First-principles data

Crystal & Space group & System & Theory & Remark & Result \\
\hline
ordered Sn$_{0.5}$Ge$_{0.5}$ & P-4m2, tetragonal & P substitutional on Ge (next to 2 Ge and 2 Sn), 1/16 substitution & GGA-PBEsol & doubtful & substitution energy 0.24 eV \\
TaIrNiZn & I-4m2, tetragonal & - & PET-OMat-S (machine-learned potential) & - & bulk modulus 220 GPa \\
(001)-oriented NbRu$_{6}$Al$_{5}$ surface & Immm, orthorhombic & t$_{film}$ = 12.7 Å & GGA-PBEsol & - & density of states within about 0.2 eV of the Fermi level 0.803 states/eV per atom \\
Mg2Ta2Ir3 & R-3m & neutral Ir vacancy (14-fold site), 28-atom cell, from the pure elements & r²SCAN & - & formation energy 1.82 eV \\
La$_{5}$Zn$_{4}$Al & P4/mmm, tetragonal & - & GGA-PBEsol & - & lowest optical phonon at the zone centre (negative if imaginary) 41.80 cm⁻¹ \\
AlB4N5 & Imm2 & P substituting for N (next to 3 B), 1 in 25 & r²SCAN & doubtful: the cell isn't fully relaxed & calculated widest gap near the Fermi level 3.437 eV; calculated gap between filled and empty levels 3.437 eV \\
Hf$_{2}$RhZn & P4/mmm, tetragonal & - & SevenNet-0 (machine-learned potential) & - & formation energy -0.53 eV per atom \\
Sr$_{2}$Pt$_{4}$Ga$_{3}$Sn & P-4m2, tetragonal & neutral Pt vacancy (site 1 of 3), 30-atom supercell & r²SCAN & - & mean outward shift of the defect site's first shell of neighbours -0.079 Å; largest shift of a host atom 0.109 Å \\